Computed values

crystal & symmetry & system & theory & remark & result \\
\hline
Cr2Co & Fd-3m & -1.5% biaxial strain in the (111) plane & DFT-r2SCAN & doubtful: the average over energy may be far from the value at the Fermi level itself, and can even change the other way & density of states within about 0.2 eV of the Fermi level 0.915 states/eV per atom \\
tetragonal Zr$_2$As & I4/mmm & - & DFT-HSE06 & - & density of states within about 0.2 eV of the Fermi level 0.487 states/eV per atom \\
tetragonal NbMoN & P4/nmm & +2% biaxial strain parallel to (001), zero out-of-plane strain & DFT (LDA) & - & density of states within about 0.2 eV of the Fermi level 0.339 states/eV per atom; energy relative to the unstrained cell 22.99 meV/atom; mean in-plane stress, positive in tension 14.52 GPa \\
trigonal HfZrSe$_2$Te$_2$ & P-3m1 & +1% biaxial strain parallel to (0001), zero out-of-plane strain & r2SCAN+D3(BJ) & - & density of states within about 0.2 eV of the Fermi level 0.192 states/eV per atom; energy relative to the unstrained cell 2.103 meV/atom; mean in-plane stress, positive in tension 1.079 GPa \\